Q: What does r2SCAN give for a knocked-on carbon atom in carborundum (P63mc) (4H stacking, struck atom on one of the non-equivalent sites with 4 Si first neighbours, 0 K cell of 192 atoms, knocked towards a bonded neighbour approx. 3° from head-on, 3° from a first-neighbour direction, polar angle 68° from c, Si atom 1.9 Å ahead along the recoil line and 0.1 Å off it, individual trajectory with 42.8 eV initial kinetic energy) (remark: not checked against measurements)?
A: The total formation energy of the relaxed residual defects is 15.73 eV.